compound & symmetry & functional & remark & Pugh's ductility index (B/G) & P-wave velocity V$_P$ [km s⁻¹] & S-wave velocity V$_S$ [km s⁻¹] & v$_m$ [km s⁻¹] & Debye temperature (Θ$_D$) [K] & minimal lattice thermal conductivity (k$_{min}$) [W m⁻¹ K⁻¹] \\
\hline
Sc$_3$Zn & Immm, orthorhombic & r²SCAN & metallic, and in good metals electrons carry most of the heat & 1.45 & 5.68 & 3.41 & 3.77 & 403 & 0.90 \\
InV$_3$O$_8$ & P1, triclinic & r2SCAN+U & - & 3.07 & 6.72 & 3.20 & 3.60 & 463 & 1.4 \\